Computed values

formula & space group & case & functional & remark & result & experimental value \\
\hline
O9 Sr3 Ti2 Zr1 & #164 & +2.4% biaxial strain in the (0001) plane, other dimensions held & GGA-PBEsol & doubtful: two programs disagree under PBEsol & strain energy per atom 17.81 meV/atom & - \\
Ag3 O4 P1 & #164 & - & GGA-PBEsol & doubtful: it includes the strain energy of another functional's geometry & E_f -1.09 eV per atom & Ag3 O4 P1 (P-43n): formation enthalpy -988.31 kJ/mol \\
Al3 Rh1 Sn2 Y3 & #189 & - & MS-B86bl & - & volume per atom 21.9 A^3/atom & - \\
Ga1 Si2 Y1 & #123 & - & LDA & - & E_f -0.42 eV per atom & - \\
S1 Se1 Tl1 Y1 & #187 & -2.4% uniaxial strain along [0001] & LC-ωPBE & without LO-TO splitting & highest phonon wavenumber at q = 0 (without LO–TO splitting) 307 cm-1 & - \\
AlSiCN & P3m1 & -2.4% uniaxial strain along [11-20], other dimensions held & GGA-PBEsol & - & strain energy per atom 8.713 meV/atom; σ_uniaxial (tensile > 0) -11.23 GPa & - \\
ordered Mg₀.₅Zn₀.₅Y₂ScN & #139 & - & SevenNet-l3i5 (machine-learned potential) & - & volume per atom 21.1 A^3/atom & - \\
Ag2ZrCl6 & R-3 & +1% biaxial strain in the (0001) plane & PET-MAD-S 1.6+D3(BJ) (machine-learned potential) & - & strain energy per atom 0.565 meV/atom; mean in-plane stress σ_∥ (positive = tensile) 0.352 GPa & - \\
Co4HfNbSi4 & Cmmm & on the lattice of Co4HfZrSi4 & r²SCAN & - & calculated energy band gap 0.00 eV & - \\
ordered In₁.₅Ga₀.₅STe₂ & #1 & - & r²SCAN & - & E_f -0.53 eV per atom & - \\
Be1 Se5 Zn4 & #119 & - & r²SCAN & - & directionally averaged hole effective mass (harmonic mean) 0.326 m_0 & - \\
ordered AuTe₀.₅Se₀.₂₅S₀.₂₅ & #8 & - & HSE06 & doubtful: it relaxed to a cell whose proportions differ from the given one's by over 8% & volume per atom 26.2 A^3/atom & - \\
B2 Cd1 O6 Pb1 & #148 & +2.4% biaxial strain in the (10-10) plane, other dimensions held & M06-SX & - & calculated energy band gap 2.99 eV & - \\
ReAlSn & I4mm & - & GGA-PBEsol & without LO-TO splitting & highest phonon wavenumber at q = 0 (without LO–TO splitting) 357 cm-1 & - \\
S1 Sc1 Ti1 & #129 & - & SOGGA11 & - & E_f -1.23 eV per atom & - \\
chalcopyrite CdSiP₂ & - & +1% biaxial strain in the (100) plane & r²SCAN & - & ε(0) 12.2 & - \\
ordered Al₀.₅Ga₀.₅SbO₄ & #3 & +0.5% biaxial strain in the (001) plane & GGA-PBEsol & - & volume per atom 10.4 A^3/atom & - \\
Ag2HgSiS4 & I-42m & - & MS1 & - & directionally averaged hole effective mass (harmonic mean) 0.982 m_0 & - \\
B1 Ni1 & #63 & +6.75% shear strain between [100] and [010] & HSEsol & - & DOS within ~0.2 eV of E_F 0.191 states/eV per atom; average v_F 6.882 10⁵ m/s; strain energy per atom 17.21 meV/atom; τ_shear 10.62 GPa & - \\
Pt1 S6 Sn2 & #164 & - & SCAN+rVV10 & - & E_f -0.53 eV per atom & - \\
Au1 N1 Ti1 Zr2 & #123 & on the lattice of Zr2VAuN & GGA-PBEsol & - & mean NN distance 2.258 Å; average distance from the Ti site to its 2 nearest neighbors 1.932 Å & - \\
Cu1 Ge1 P2 & #122 & +2% biaxial strain in the (001) plane, other dimensions held & GGA-PBEsol & without LO-TO splitting & highest phonon wavenumber at q = 0 (without LO–TO splitting) 337 cm-1 & - \\
Pt4Cu & I4/m & - & optB86b-vdW & - & DOS within ~0.2 eV of E_F 1.297 states/eV per atom & - \\
Ba2HFCl2 & P-4m2 & - & r²SCAN+rVV10 & - & E_f -2.81 eV per atom & - \\